Simulation summary

crystal; space group; functional; mean atomic volume [Å3/atom]
HfRu3Sc2; P4/mmm, No. 123; PBEsol; 16.1